formula, space group, functional, result
tetradymite-type Sb₂Te₂Se, -, r2SCAN+rVV10, mean Bader basin volume V_Bader of Sb 24.4 Å3; mean Bader basin volume V_Bader of Te 39.2 Å3; mean Bader basin volume V_Bader of Se 28.0 Å3
Au7 Zn3, C2/m, r2SCAN, mean Bader basin volume V_Bader of Au 18.7 Å3; mean Bader basin volume V_Bader of Zn 11.2 Å3